Calculated properties

arsenopyrite (FeAsS), hydrogen interstitial (H_{i})
functional: r²SCAN with HSE06 band edges
unpaired electron count at charge +1: 0.00
unpaired electron count at charge 0: 1